rhombohedral Mn₂S₃ (space group R3̄c) was studied in AM05, where its electronic density of states near the Fermi level (within about 0.2 eV) equals 0.576 states/eV per atom and its maximum site-projected spin moment equals 2.140 μB.